Calculated properties

According to HSE06 on r2SCAN geometries, the F-43m phase of GaP with Be-for-Ga substitution at 6.25% of the Ga positions (doping level 1.5×10²¹ cm⁻³) (without spin-orbit coupling, periodic arrangement of neutral dopant atoms, undoped bulk r2SCAN cell dimensions) (remark: this method missed its lab check) has a theoretical shift in bandgap energy from the undoped to the doped crystal (host-like band edges) of -0.028 eV.